DFT results

ωB97M-V//PBE0-D3(BJ) run on the gas-phase reaction TaCl4(acac) → TaCl4 + acac, acac: acetylacetonato (remark: not checked against measurements) finished: bond dissociation enthalpy at 298 K = 401.4 kJ/mol, Gibbs energy of reaction at 298 K and 1 bar = 335 kJ/mol, Gibbs energy of reaction at 500 K and 1 bar = 290 kJ/mol, Gibbs energy of reaction at 700 K and 1 bar = 246 kJ/mol
PBE0-D3(BJ)//ωB97X-D3(BJ) run on gas-phase electron-impact dissociative ionization V(O)H3 + e⁻ → V(O)H2⁺ (rearranged) + H + 2e⁻ (remark: not checked against measurements) finished: thermochemical threshold energy at 0 K = 9.29 eV
optB88-vdW//rev-vdW-DF2 run on MoO2Br2 adsorbed on Si-terminated tetragonal MoSi2(112) precovered with 12.1 O per nm², 1.24 nm² cell (remark: the same calculation in rev-vdW-DF2 missed its lab check on clean surfaces; the surface itself rearranges; the layer rearranges into a higher form than its reference, and a lower one may exist; it may split as it lands; an adsorbed state may be short-lived; the layer has a lower arrangement that the search missed; may include a further rebuilding of the surface; it binds differently on the clean surface) finished: change in adsorption energy from the clean surface (positive if weaker) = 1.24 eV
ωB97M-V//ωB97X-D3(BJ) run on removal of a neutral OCH2CF3 fragment from GaCl2(OCH2CF3)⁺ in vacuum to leave GaCl2⁺ (remark: not checked against measurements) finished: dissociation energy at 0 K = 1.56 eV
RPBE//r2SCAN+rVV10 run on Si(100)-2×1 with the dangling bond of every dimer atom saturated by one Cl, etch step (*Si)2(*SiCl)SiCl + H2O(g) → (*Si)2(*SiCl)Si(OH) + HCl(g) (H2O replacing Cl), A_cell = 1.18 nm² (remark: r2SCAN+rVV10 missed its lab check on barriers) finished: activation barrier (from the adsorbed state) = 0.94 eV, transition-state energy (relative to the separated reactants) = 1.25 eV, reverse barrier (from the adsorbed products) = 0.39 eV, overall barrier (largest rise from any state to a later one, desorption included) = 1.25 eV
r2SCAN-D4//ωB97X-D3(BJ) run on the gas-phase dissociation SnMe3(NCO) → SnMe3 + NCO (remark: not checked against measurements) finished: bond dissociation energy at 0 K = 4.02 eV
r2SCAN+rVV10 run on m-HfO2 (011) slab in vacuum (P21/c, 8 cation layers), H2O adsorbed on both faces, 4 per 37 Å² on each (remark: this method missed its lab check) finished: surface energy (mean of both faces, relative to the crystal and free H2O at 0 K) = -0.54 J/m², energy change from the bare film (per H2O taken up, negative if favorable) = -1.465 eV
RPBE//rev-vdW-DF2 run on B4V3 (space group Immm, no. 71) (remark: not checked against measurements) finished: harmonic free energy of formation at 200 °C = -0.787 eV/atom, harmonic free energy of formation at 300 °C = -0.782 eV/atom, harmonic free energy of formation at 400 °C = -0.776 eV/atom